{"compound": "Ga2SeS", "space_group": "P3m1", "system": "at 4.5 GPa", "method": "rev-vdW-DF2", "harmonic average of the effective mass of holes over crystal directions [mₑ]": 0.233}
{"compound": "SbBP2", "space_group": "P3m1, no. 156", "method": "r2SCAN", "cell volume per atom [Å3/atom]": 20}